First-principles data

[r2SCAN+rVV10] F (Fmmm), at 4 GPa: m_e* = 1.30 m_e
[HSE] CdGa4As4Se (Cm), on the lattice of CdGa4P4Se: m_e* = 0.09 m_e
[GLLB-SC] ClF5 (Cmc21): m_e* = 4.51 m_e
[SOGGA] Li2GeO3 (Imm2): m_e* = 0.46 m_e
[GGA-PBEsol] Ta2SnO6 (C2/c), -1.5% biaxial strain in the (010) plane (remark: doubtful): m_e* = 1.42 m_e
[optB88-vdW] CsCaSbCl6 (P312): m_e* = 1.12 m_e
[mTASK] Hf₃S₅Te (P31m, No. 157): m_e* = 0.60 m_e
[r2SCAN-L] As₄B₂GaIn (Cm, No. 8): m_e* = 0.19 m_e
[mBEEF] rubidium barium chloride (RbBaCl₃) (R3̄, No. 148): m_e* = 0.53 m_e
[GGA-PBEsol] AgGaS2 (R3m): m_e* = 0.31 m_e
[GGA-PBEsol] Al₄AsGaSb₄ (Imm2, No. 44), at 1 gigapascals: m_e* = 0.09 m_e
[GGA-PBEsol] barium strontium tin selenide (BaSrSn₂Se₄) (P2/m, No. 10): m_e* = 0.21 m_e